Computed values

Ga2PAs in P3m1, -1% biaxial strain in the (10-10) plane by PBEsol => wavenumber of the lowest-lying optical phonon at the Brillouin zone centre (negative if imaginary) 59.26 cm⁻¹
LiAgF4 in P21/c by r2SCAN (remark: doubtful) => average electron effective mass 3.64 m_e